Simulation summary

We ran r2SCAN on a C atom occupying an O lattice site neighboring a Lu atom occupying a Hf lattice site in monoclinic hafnia (charge state +3, at the O site coordinated by 3 Hf at 2.04–2.14 Å) (remark: such values missed their lab check) and found that its initial-state O 1s binding-energy shift from the perfect crystal (one atom 1.2 Å from the defect's centre) is 0.74 eV, its initial-state O 1s binding-energy shift from the perfect crystal (one atom 2.0 Å from the defect's centre) is 0.43 eV, its initial-state O 1s binding-energy shift from the perfect crystal (one atom 2.2 Å from the defect's centre) is 0.28 eV, its initial-state O 1s binding-energy shift from the perfect crystal (one atom 2.8 Å from the defect's centre, the lower in value of 2 sorts there) is 0.39 eV, its initial-state O 1s binding-energy shift from the perfect crystal (one atom 2.8 Å from the defect's centre, the higher in value of 2 sorts there) is 0.78 eV and its initial-state O 1s binding-energy shift from the perfect crystal (one atom 3.0 Å from the defect's centre) is 0.26 eV.